Crystal  Symmetry  Theory  Remark  Energy of mixing from HfTa2Si2 and HfTa2Ge2 in the P4/mbm structure [meV/atom]
HfTa2SiGe  Pmc2_1  AM05  doubtful: it includes the strain energy of another functional's geometry  1.024